r2SCAN+rVV10 run on Ru(10-10)/Cs2HgO2(001) interface finished: d_min (film–substrate) = 2.03 Å, interface dipole Δ = 3.27 eV
r2SCAN+rVV10 run on P63/mmc Co(10-10) on Pnma SnSe(100) finished: d_min (film–substrate) = 2.43 Å, interface dipole Δ = 1.22 eV